First-principles data

regular Si-Si bond near the nitrided SiO2/Si(001) interface, 1.1 Å into the Si from interface 2, at a site bonded to 1 O + 3 Si, Fermi level at the VBM of Si by HISS (remark: one site in one model; not checked against measurements) → formation energy from the neutral site as built, charge 0 0.00 eV